First-principles data

crystal	space group	case	theory	remark	work function [eV]	experiment
(100)-oriented rutile chromium dioxide surface	P4<sub>2</sub>/mnm	4.4 Å thick film	DFT (PBEsol)	-	5.75	-
(010)-oriented Ti<sub>2</sub>CrN<sub>3</sub> surface	Immm	4.2 Å thick film	DFT (PBEsol)	-	3.45	-
(110)-oriented NaCl-type cadmium telluride surface	-	6.4 Å thick film	DFT (PBE)	-	4.77	CdTe (F-43m): work function = 5.5 eV (p-type, approximate)
cobalt(II) selenide	P4/nmm	2D sheet, 3 monolayers	DFT-LDA	-	4.05	-
(100)-oriented ordered Hf<sub>0.25</sub>Zr<sub>0.75</sub>N surface	Imm2	4.7 Å thick film	r2SCAN meta-GGA	-	3.73	-
(10-11)-oriented tellurium-I surface	-	11.6 Å thick film	revTPSS	-	5.21	Te (hexagonal, P3121): work function = 4.95 eV
L12 Fe3Pt	Pm-3m	(111) surface, 4.3 Å film	DFT (PBE)	-	4.76	-
(100)-oriented RuIrO<sub>4</sub> surface	P-42<sub>1</sub>m	6.7 Å thick film	DFT-LDA	-	5.82	-
1T-titanium diselenide	P-3m1	2D sheet, 2 monolayers	DFT-LDA	doubtful	5.62	-
(001)-oriented rock-salt niobium(IV) carbide surface	-	11.2 Å thick film	DFT (PBE)	-	3.66	NbC (Fm-3m): work function = 3.8 eV
(010)-oriented orthorhombic tungsten diphosphide surface	-	5.6 Å thick film	revPBE	-	4.86	-
(010)-oriented TiMo surface	Cmme	9.1 Å thick film	DFT-LDA	-	4.81	-